Computed values

formula; space group; method; CIE 1976 lightness; a* coordinate in CIELAB color space; b*; CIELAB chroma
Sc5Co4Si10; P4/mbm; r2SCAN; 75; 2; 1; 3
Sr-Ir-Zn compound Sr₃Ir₄Zn₄; I4̄3m, #217; r2SCAN; 84; -1; 12; 12
YCu3Si2; C2/m; r2SCAN; 72; 1; 1; 2
calcium copper silicide (CaCu₄Si₂); I4/mcm, #140; r2SCAN; 71; -1; -4; 4
TiVTc2; Fm-3m; r2SCAN; 80; 3; -2; 3
Ca-Cu-Zn compound Ca₂Cu₂Zn₁₅; R3̄m, #166; r2SCAN; 85; 1; -1; 2
cerium iridium germanide (CeIrGe); Pnma, #62; r2SCAN; 77; -1; 5; 5
Rh-Sn-Bi compound Rh₄Sn₃Bi; Pm, #6; r2SCAN; 78; 0.00; 6; 6
AgPd2Se3; P-3m1; r2SCAN; 78; 1; 2; 2
Cu-In-Sn compound CuInSn; C2/m, #12; r2SCAN; 92; 0.00; 2; 2
Zr-Pd-Sn compound ZrPd₄Sn; Cmmm, #65; r2SCAN; 74; 0.00; 2; 2
barium nickel tantalum oxide (Ba₂NiTaO₆); Fm3̄m, #225; r²SCAN+U; 26; -7; -15; 17
Ba3Zn4Al2; C2/m; r2SCAN; 76; 6; 3; 7
La-Mg-Pd-Al compound La₂MgPd₄Al₃; P4̄m2, #115; r2SCAN; 82; -2; 14; 14
Ba3Pd3Au2; Cmcm; r2SCAN; 70; -1; 1; 2
strontium zinc silicide (SrZn₂Si₂); P2₁/m, #11; r2SCAN; 76; 2; -7; 7
yttrium indium gallium oxide (Y₄InGaO); Cmcm, #63; r2SCAN; 74; 4; 5; 6
Ti-In compound Ti₈In; I4/mmm, #139; r2SCAN; 79; 0.00; 5; 5
Ca-Sc-Rh compound CaScRh₂; P4/mmm, #123; r2SCAN; 78; -3; 21; 22
CsTe₂O₆; Fd3̄m, #227; r2SCAN; 31; 50; 16; 52
Cu-Au compound CuAu₇; Fm3̄m, #225; r2SCAN; 80; 13; 12; 18
Pt-Zn compound Pt₈Zn; I4/mmm, #139; r2SCAN; 88; 0.00; 5; 5
Pd-Zn-In compound Pd₂ZnIn; P4/mmm, #123; r2SCAN; 74; 10; 8; 13
Sc-Pt-Al compound ScPt₂Al; Pmmm, #47; r2SCAN; 79; 0.00; 16; 16